Simulation summary

PET-OMAD-S+D3(BJ) (machine-learned potential) run on TiZr₂S₅Se [Cm, monoclinic], biaxially strained by -0.75% in the (001) plane finished: energy relative to the unstrained cell = 0.648 meV/atom, mean in-plane stress, positive in tension = -0.727 GPa
hybrid DFT (HSE06) run on wurtzite indium arsenide [P6₃mc, hexagonal], ε = +3% along [0001], all other strain components zero (remark: doubtful: the result may have an error that comes from the set-up or the analysis) finished: energy relative to the unstrained cell = 9.770 meV/atom, uniaxial stress, positive in tension = 3.777 GPa
Stillinger-Weber (force field) run on wurtzite cadmium sulfide, +1% [11̄00] uniaxial strain finished: energy relative to the unstrained cell = 0.805 meV/atom, uniaxial stress, positive in tension = 1.038 GPa
PET-OMat-S+D3(BJ) (machine-learned potential) run on C₁₀H₁₂N₂O₈S₂ [P1̄, triclinic], biaxially strained by +1% in the (001) plane finished: energy relative to the unstrained cell = 0.110 meV/atom, mean in-plane stress, positive in tension = 0.126 GPa